Task: estimate the DFT (PBEsol) result for MgSr2Ge2O7 melilite (+0.5% strain applied along the [001] axis).
Answer: strain energy 0.084 meV per atom and uniaxial stress (tension positive) 0.543 GPa

Task: estimate the EAM (force field) result for tetragonal AlCuPt2 in P4/mmm (+3% strain applied along the [110] axis) (remark: doubtful: it relaxed to a cell whose proportions differ from the given one's by over 8%).
Answer: strain energy 6.409 meV per atom and uniaxial stress (tension positive) 4.724 GPa

Task: estimate the GFN1-xTB (tight binding) result for monoclinic ordered Sn0.25Si0.25Ge0.5 in Cm (-1% strain applied along the [100] axis).
Answer: strain energy 0.708 meV per atom and uniaxial stress (tension positive) -0.896 GPa

Task: estimate the r2SCAN meta-GGA result for orthorhombic TaScO4 in Cmc21 (+1.2% strain applied along the [100] axis).
Answer: strain energy 1.124 meV per atom and uniaxial stress (tension positive) 2.503 GPa

Q: What does EAM (force field) give for orthorhombic AlCu3 in Pmmn ((010) biaxial strain, ε = -0.5%)?
A: The strain energy is 0.411 meV per atom and the mean in-plane stress σ_∥ (positive = tensile) is -1.045 GPa.

Q: What does PET-OMat-S (machine-learned potential) give for orthorhombic MoIrO5 in Amm2 (+1.6% biaxial (001) strain at constant perpendicular cell length)?
A: The strain energy is 10.63 meV per atom and the mean in-plane stress σ_∥ (positive = tensile) is 7.584 GPa.

Q: What does DFT (PBE) give for 4H-ZnS ((0001) biaxial strain, ε = +2.4%)?
A: The strain energy is 9.488 meV per atom and the mean in-plane stress σ_∥ (positive = tensile) is 3.216 GPa.

Task: estimate the MACE-MPA-0 (machine-learned potential) result for WMo5 in C2/m (+3% biaxial strain in the (100) plane).
Answer: strain energy 34.69 meV per atom and mean in-plane stress σ_∥ (positive = tensile) 11.16 GPa

Task: estimate the DFT (PBEsol) result for orthorhombic PbCl2 ((001) biaxial strain, ε = +4.5%).
Answer: strain energy 14.53 meV per atom and mean in-plane stress σ_∥ (positive = tensile) 1.917 GPa

Task: estimate the PET-OMat-S (machine-learned potential) result for monoclinic ordered Hf0.25Ti0.75Si in Pm ((001) biaxial strain, ε = +2.4%).
Answer: strain energy 14.47 meV per atom and mean in-plane stress σ_∥ (positive = tensile) 6.072 GPa

Task: estimate the rigid-ion Morse (force field) result for tetragonal ordered BaZr0.5Ti0.5O3 in P4/mmm (-1.5% [001] uniaxial strain, lateral dimensions fixed).
Answer: strain energy 3.153 meV per atom and uniaxial stress (tension positive) -5.002 GPa

Task: estimate the CHGNet 0.3.0 (machine-learned potential) result for Fe2Co3PtNi2 in Pmmm (-2% biaxial strain in the (001) plane).
Answer: strain energy 2.181 meV per atom and mean in-plane stress σ_∥ (positive = tensile) -1.688 GPa